First-principles data

At the r2SCAN level, AsBaCu (P6_3/mmc) shows a net moment of 0.00 μB/atom.
At the r2SCAN level, the (105) face of P2Pd2Ra (I4/mmm) shows a surface energy of 0.67 J/m2.